According to r²SCAN, Cu4PaSi3 (P4/mmm, #123) has a heat of formation of -0.31 eV/atom.
At the r²SCAN level, Ga6HfSc (P4/mmm, #123) shows a real dielectric function ε1(633 nm) of -2.2 and an imaginary permittivity ε″ at 633 nm of 27.
At the r²SCAN+rVV10 level, YbCsS2 (R-3m, #166) shows a σ_abs/V for a small spherical nanoparticle in water at λ = 400–700 nm of 2.7 μm²/μm³ and a σ_abs/V for a small spherical nanoparticle in water at λ = 700–1350 nm of 3.3 μm²/μm³.
At the r²SCAN+rVV10 shifted to the HSE06 gap level, ZrAg3CsSe4 (P-43m, #215) shows an α at 589 nm (direct transitions only) of 0.00 per μm and a photovoltaic efficiency limit of a 0.5 μm film from direct optical transitions of 3.8 %.
At the r²SCAN+rVV10 level, La6PSe5 (C2/m, #12) shows a bulk elastic modulus of 75 GPa.
According to r²SCAN, NiCoBaAs2 (I-4m2, #119) has a max. atomic-sphere spin moment ms of 1.58 μ_B.
According to r²SCAN, Ga2Ag4Y3 (C2/m, #12) has an ωp of 3.89 eV, a Fermi-surface rms average of vF of 4.64 ×10⁵ m/s, a product of electrical resistivity ρ and carrier mean free path λ of 16.3 ×10⁻¹⁶ Ω m², a smallest intraband plasma frequency of 3.52 eV, a maximum plasma energy ħω_p of 4.19 eV and a resistivity–mean free path product along the best axis of 14.6 ×10⁻¹⁶ Ω m².
At the r²SCAN level, Ga2Ni2Ce3 (Pbcm, #57) shows a dNN(Ni–Ga) of 2.50 Å, a dNN(Ce–Ni) of 2.70 Å and a dNN(Ce–Ga) of 3.02 Å.
At the HSE06 level, BaCa2MgSe4 (Cmcm) shows a calculated E_gap of 2.75 eV.
According to r²SCAN, V2MnCo3Ga2 (Pn-3m) has a magnetic moment at the V site of 0.55 μ_B, a magnetic moment at the Mn site of -2.17 μ_B and a magnetic moment at the Co site of 1.09 μ_B.
According to r²SCAN, SnPd2Te (P2_1/c, #14) has a calculated E_gap of 0.00 eV.
At the r²SCAN level, GaAu7Ge2 (Cmmm, #65) shows an average QTAIM atomic volume of Au of 21.6 Å3, an average QTAIM atomic volume of Ga of 12.3 Å3 and an average QTAIM atomic volume of Ge of 15.7 Å3.